DFT results

Ni5AuCu2In4 [P3m1] was studied in r2SCAN, where its cell length a equals 4.269 Å and its c equals 11.09 Å.

Within HSE06, Ge substituting for Si (site 5 of 5) in SnSi7C8 [Pmm2] (14.3% Ge) is found to have a cell length a of 3.150 Å, a lattice constant b of 6.308 Å, a c of 8.931 Å, a mean dopant-site bond length (CN = 4) of 1.973 Å and a relative change in mean atomic volume of 1.749 %.

Within r2SCAN, Sr substituting for Lu in Ba2LuWO6 [Fm-3m] (1 in 4) is found to have a cell length a of 8.392 Å, a mean dopant-site bond length (CN = 6) of 2.340 Å and a relative change in mean atomic volume of 2.451 %.

Ag3Ba2In4Li [P-4m2, #115] was studied in r2SCAN, where its cell length a equals 4.869 Å, its c equals 11.41 Å, its ρ equals 6.535 g/cm³, its mean nearest-neighbour distance equals 2.992 Å and its average nearest-neighbor distance around In (CN = 4) equals 2.833 Å.

Within r2SCAN, As4Ca3Cu2Mg2 [P-3m1, #164] is found to have a cell length a of 4.235 Å and a c of 15.07 Å.

Lu substituting for Ca in cubic CaSiO3 perovskite [Pm-3m] (1 in 8) was studied in r2SCAN, where its cell length a equals 3.587 Å, its mean dopant-site bond length (CN = 12) equals 2.497 Å and its relative change in mean atomic volume equals 1.321 %.

Within r2SCAN, PtSe [P6_3/mmc, #194] is found to have a cell length a of 3.942 Å, a c of 5.568 Å, a ρ of 12.15 g/cm³, a mean nearest-neighbour distance of 2.668 Å and an average nearest-neighbor distance around Se (CN = 6) of 2.668 Å.

Bi on the Te site (site 2 of 3) in K2Sb2SeTe3 [P1, #1] (1/12 substitution) was studied in r2SCAN, where its cell length a equals 6.605 Å, its lattice constant b equals 6.751 Å, its c equals 7.701 Å, its mean dopant-site bond length (CN = 4) equals 3.432 Å and its relative change in mean atomic volume equals 0.758 %.

Sb on the Ca site (site 2 of 2) in Ca2N4SnZr [P2/m, #10] (1/8 substitution) was studied in r2SCAN, where its cell length a equals 5.782 Å, its lattice constant b equals 3.298 Å, its c equals 5.976 Å, its mean dopant-site bond length (CN = 6) equals 2.523 Å and its relative change in mean atomic volume equals 1.422 %.

Sr on the K site in cubic potassium tantalate (dopant: Sr, 25%) was studied in r2SCAN, where its cell length a equals 4.000 Å, its mean dopant-site bond length (CN = 12) equals 2.789 Å and its relative change in mean atomic volume equals 0.739 %.

Within r2SCAN, Bi on the Sb site in F6PdSb [Fm-3m, #225] (1/4 substitution) is found to have a cell length a of 8.478 Å, a mean dopant-site bond length (CN = 6) of 2.245 Å and a relative change in mean atomic volume of 1.277 %.

Within r2SCAN, CuF6Pb [P-1, #2] is found to have a cell length a of 5.088 Å, a lattice constant b of 5.118 Å and a c of 5.525 Å.